Simulation summary

a-InGaZnO₄ obtained at a quenching rate of 3 K ps⁻¹, Ga atom (bonded to 5 O; 3.55 Å from the defect) at an O vacancy holding one H (charge -1; as H on metal; the missing O was bonded to 2 In, 1 Ga and 1 Zn; nearest metals Zn at 1.7 Å, Ga at 1.7 Å, In at 2.0 Å, In at 2.3 Å and Zn at 3.2 Å); HSE06 on r2SCAN geometries (remark: such values missed their lab check; a learned potential made the glass; it may ionize in a larger cell; metals trap two of the electrons, and in HSE06 such forms are almost never as stable as charge +1); C_Q (e²qQ/h) of ⁷¹Ga: 10.2 MHz